According to MACE-MPA-0 (machine-learned potential), GaAu5P (#123) has an elastic constant C44 of 7.69 GPa, an isotropic Poisson ratio (VRH) of 0.463, a longitudinal acoustic velocity (polycrystalline average) of 2.686 km s⁻¹, a transverse wave speed cT in a polycrystalline solid of 0.707 km s⁻¹ and a ΘD (elastic) of 91.29 K.
According to PET-MAD-S 1.6 (machine-learned potential), HgZn4S3Se2 (I-4m2) has an elastic constant C44 of 34.80 GPa, an isotropic Poisson ratio (VRH) of 0.320, a longitudinal acoustic velocity (polycrystalline average) of 4.345 km s⁻¹, a transverse wave speed cT in a polycrystalline solid of 2.235 km s⁻¹ and a ΘD (elastic) of 265.9 K.
According to PET-OMat-S (machine-learned potential), ZnAuLaSb2 (#156) has an elastic constant C44 of 20.31 GPa, an isotropic Poisson ratio (VRH) of 0.295, a longitudinal acoustic velocity (polycrystalline average) of 3.301 km s⁻¹, a transverse wave speed cT in a polycrystalline solid of 1.781 km s⁻¹ and a ΘD (elastic) of 193.8 K.
At the PET-OMAD-S (machine-learned potential) level, Cd3BeS4 (#121) shows an elastic constant C44 of 33.74 GPa, an isotropic Poisson ratio (VRH) of 0.334, a longitudinal acoustic velocity (polycrystalline average) of 4.680 km s⁻¹, a transverse wave speed cT in a polycrystalline solid of 2.339 km s⁻¹ and a ΘD (elastic) of 280.9 K.
At the MACE-MPA-0 (machine-learned potential) level, Ni3Ta4 (#191) shows an elastic constant C44 of 72.87 GPa, an isotropic Poisson ratio (VRH) of 0.319, a longitudinal acoustic velocity (polycrystalline average) of 4.811 km s⁻¹, a transverse wave speed cT in a polycrystalline solid of 2.482 km s⁻¹ and a ΘD (elastic) of 336.3 K.
According to MACE-MPA-0 (machine-learned potential), In2MgSiO6 (#148) has an elastic constant C44 of 74.60 GPa, an isotropic Poisson ratio (VRH) of 0.257, a longitudinal acoustic velocity (polycrystalline average) of 6.708 km s⁻¹, a transverse wave speed cT in a polycrystalline solid of 3.837 km s⁻¹ and a ΘD (elastic) of 577.8 K.
At the SevenNet-0+D3(BJ) (machine-learned potential) level, MgSbSe3 (#148) shows an elastic constant C44 of 7.68 GPa and an isotropic Poisson ratio (VRH) of 0.328.
At the r²SCAN+D3(BJ) level, AuCN (#160) shows an elastic constant C44 of -1.40 GPa.
At the PET-OMAD-S (machine-learned potential) level, Al5Ga3N7P (#156) shows an elastic constant C44 of 82.03 GPa, an isotropic Poisson ratio (VRH) of 0.274, a Vickers hardness predicted by an empirical model of 13.41 GPa, a longitudinal acoustic velocity (polycrystalline average) of 8.229 km s⁻¹, a transverse wave speed cT in a polycrystalline solid of 4.594 km s⁻¹ and a ΘD (elastic) of 671.3 K.
According to PBEsol, ZrSn2O4 (#135) has an elastic constant C44 of 20.81 GPa.
According to MACE-MPA-0 (machine-learned potential), Pt9Ca2Sr (#166) has an elastic constant C44 of 50.24 GPa, an isotropic Poisson ratio (VRH) of 0.326, a longitudinal acoustic velocity (polycrystalline average) of 3.885 km s⁻¹, a transverse wave speed cT in a polycrystalline solid of 1.974 km s⁻¹ and a ΘD (elastic) of 246.7 K.
At the MACE-MPA-0 (machine-learned potential) level, OsTa2 (#164) shows an elastic constant C44 of 84.44 GPa, an isotropic Poisson ratio (VRH) of 0.369, a longitudinal acoustic velocity (polycrystalline average) of 4.819 km s⁻¹, a transverse wave speed cT in a polycrystalline solid of 2.197 km s⁻¹ and a ΘD (elastic) of 288.3 K.
According to MACE-MPA-0 (machine-learned potential), GaHf4C3 (#194) has an elastic constant C44 of 120.3 GPa, an isotropic Poisson ratio (VRH) of 0.220, a longitudinal acoustic velocity (polycrystalline average) of 5.385 km s⁻¹, a transverse wave speed cT in a polycrystalline solid of 3.228 km s⁻¹ and a ΘD (elastic) of 436.7 K.
According to vdW-DF-C09, TlIrNbLi (#216) has an elastic constant C44 of 74.63 GPa, an isotropic Poisson ratio (VRH) of 0.349, a longitudinal acoustic velocity (polycrystalline average) of 4.342 km s⁻¹, a transverse wave speed cT in a polycrystalline solid of 2.091 km s⁻¹ and a ΘD (elastic) of 276.9 K.
According to PET-OMAD-S (machine-learned potential), MgSr2S3 (#164) has an elastic constant C44 of 40.19 GPa, an isotropic Poisson ratio (VRH) of 0.268, a longitudinal acoustic velocity (polycrystalline average) of 5.356 km s⁻¹, a transverse wave speed cT in a polycrystalline solid of 3.015 km s⁻¹ and a ΘD (elastic) of 350.0 K.
At the PET-OMat-S (machine-learned potential) level, CoZr4N5 (I4/m) (remark: not the ground state) shows an elastic constant C44 of 88.57 GPa, an isotropic Poisson ratio (VRH) of 0.300, a longitudinal acoustic velocity (polycrystalline average) of 7.290 km s⁻¹, a transverse wave speed cT in a polycrystalline solid of 3.900 km s⁻¹ and a ΘD (elastic) of 570.6 K.